Computed values

crystal, symmetry, system, theory, remark, A_iso(²⁹Si) [MHz], b(²⁹Si) (A∥ = a + 2b) [MHz]
diamond cubic Si, Fd-3m, "B on Si's site next to S on Si's site, charge 0, spin 1/2, about C3v symmetry, nucleus: Si with 4 Si at 2.35 to 2.38 Å, 3.79 Å from the atom with the most spin, mean of 6 alike", r²SCAN on HSE06 geometries, probably depends on the cell's size; the isotropic part lacks core polarization, -9.59, -1.08
4H-SiC, -, "C-site vacancy paired with a Si-site vacancy (VC–VSi), 4H polytype, charge -3, spin 1/2, on the hexagonal site of C and the quasi-cubic site of Si, about Cs symmetry, nucleus: Si with 4 C at 1.88 Å, 3.06 Å from the atom with the most spin, mean of 2 alike", DD-PBE0 on HSE06 geometries, the isotropic part lacks core polarization, -24.6, -2.15
alpha-quartz SiO2, P3_221, "interstitial F atom (F_i), charge 0, spin 1/2, about C1 symmetry, nucleus: Si with 4 O at 1.59 to 1.62 Å, 3.63 Å from the atom with the most spin", PBEsol on HSE06 geometries, the isotropic part lacks core polarization, -8.85, -1.81
β-Si3N4, P63/m, "vacancy of N, charge +2, spin 1/2, on the N site with 3 Si at a mean 1.73 Å, about Cs symmetry, nucleus: Si with 3 N at 1.68 Å, 3.5 Å from the atom with the most spin", r²SCAN on HSE06 geometries, this charge is never the stable one; the isotropic part lacks core polarization, -95.1, -12.9